Simulation summary

r²SCAN run on tetragonal Al3Ni2W (space group P4/mmm, no. 123) finished: density = 8.212 g/cm³, mean distance to the nearest neighbour = 2.518 Å, lattice constant a = 2.758 Å, lattice constant c = 10.16 Å, mean distance from the W site to its 12 nearest neighbours = 2.804 Å
r²SCAN run on cubic AuCuSc2 (space group Fm-3m, no. 225) finished: density = 7.977 g/cm³, mean distance to the nearest neighbour = 2.872 Å, lattice constant a = 6.633 Å, mean distance from the Sc site to its 8 nearest neighbours = 2.872 Å
r²SCAN run on cubic HfIrRuTl (space group F-43m, no. 216) finished: density = 16.47 g/cm³, mean distance to the nearest neighbour = 2.808 Å, lattice constant a = 6.485 Å, mean distance from the Tl site to its 8 nearest neighbours = 2.808 Å
r²SCAN run on monoclinic CuSe2Y (space group C2/m, no. 12) finished: density = 5.555 g/cm³, mean distance to the nearest neighbour = 2.554 Å, lattice constant a = 14.56 Å, lattice constant b = 4.071 Å, lattice constant c = 7.089 Å, β of the conventional cell = 118.0 ° [observed: CuSe2Y (trigonal, P-3): density 5.57 g/cm³ (X-ray)]
PBEsol run on monoclinic Ga2Se2Te (space group C2/m, no. 12) finished: density = 5.936 g/cm³, mean distance to the nearest neighbour = 2.549 Å, mean distance from Ga to its 6 nearest neighbours = 2.690 Å
r²SCAN run on tetragonal Cu2HfTi3 (space group P4/mmm, no. 123) finished: density = 7.710 g/cm³, mean distance to the nearest neighbour = 2.703 Å, lattice constant a = 3.056 Å, lattice constant c = 10.36 Å, mean distance from the Ti site to its first shell of neighbours = 2.859 Å
r²SCAN run on AgAl5 (space group Pmmm) finished: density = 4.140 g/cm³, mean distance to the nearest neighbour = 2.813 Å, lattice constant a = 2.813 Å, lattice constant b = 3.975 Å, lattice constant c = 8.710 Å, mean distance from the Al site to its first shell of neighbours = 2.837 Å
r²SCAN run on rhombohedral C4Ge3Si (space group R3m, no. 160) finished: density = 4.693 g/cm³, mean distance to the nearest neighbour = 1.798 Å, lattice constant a = 2.986 Å, lattice constant c = 40.42 Å, mean distance from the C site to its 4 nearest neighbours = 1.819 Å
r²SCAN run on monoclinic Cd3Se2Sn3Te4 (space group C2/m, no. 12) finished: density = 6.588 g/cm³, mean distance to the nearest neighbour = 2.979 Å, lattice constant a = 18.77 Å, lattice constant b = 4.345 Å, lattice constant c = 8.639 Å, β of the conventional cell = 102.9 °
r²SCAN run on rock-salt AsIn, -4.5% uniaxial deformation along [110] finished: density = 6.982 g/cm³, mean distance to the nearest neighbour = 2.820 Å, shortest distance from As to its first shell of neighbours = 2.820 Å, longest distance from As to its first shell of neighbours = 2.846 Å, mean transverse strain = 1.484 % [observed: unstrained AsIn (F-43m): density 5.68 g/cm³ (300 K)]
r²SCAN run on SrHgSi (space group P63/mmc) finished: density = 6.678 g/cm³, mean distance to the nearest neighbour = 2.873 Å, lattice constant a = 4.489 Å, lattice constant c = 9.015 Å, mean distance from the Hg site to its 3 nearest neighbours = 2.592 Å
r²SCAN run on Si2SeO3 (space group C2) finished: density = 2.888 g/cm³, mean distance to the nearest neighbour = 1.723 Å, lattice constant a = 8.849 Å, lattice constant b = 4.866 Å, lattice constant c = 5.559 Å, β of the conventional cell = 118.4 °